Simulation summary

1. bare W(110) versus amorphous Si3N4 with 4.3 NH2 and 4.3 NH per nm², initial uptake of tricarbonyl(cycloheptatriene)molybdenum after the inhibitor acetic acid (100 Pa; a layer with a one-molecule gap in each cell wherever it stays), precursor at 10 Pa: transition-state theory on r2SCAN+rVV10 (no better than guessing on published processes) (remark: this method missed its lab check on sticking probabilities; first steps on ideal surfaces, not a film's selectivity; one patch of a glass that a learned potential made; the slab has a lower form; this approach missed its lab check on selectivity; uptake on Si3N4 is rough; uptake on W(110) is rough) log10 of the uptake rate on W(110) over that on Si3N4 (150 °C) -7.8, log10 of the uptake rate on W(110) over that on Si3N4 (250 °C) -7.0, log10 of the uptake rate on W(110) over that on Si3N4 (350 °C) -6.3